First-principles data

Formula	System	Theory	Shortest distance from the molecule's Cl to the surface's Mo [Å]	Height of the precursor's Mo above the undisturbed layer's top heavy atom [Å]	Net Bader charge of the adsorbed molecule [e]
bare Mo(110)	MoCl5 adsorbed on a full inhibitor layer of thiophene (bound by thiophene → C4H4S*; 2.6 per nm²), less one molecule per cell,, 1.54 nm² cell	r2SCAN+rVV10	2.52	1.5	-1.48